rev-vdW-DF2 run on ilmenite-type LiNbO₃ (101̄1) surface (#148), 13.0 Å thick layer finished: electron affinity (EA) = 4.05 eV; vs experimental value: LiNbO3 (R3c): electron affinity 1.5 eV
DFT-PBEsol run on SnIrO4 (I41md), neutral Sn-on-Ir antisite, 24-atom cell, from the pure elements finished: defect formation energy = -2.72 eV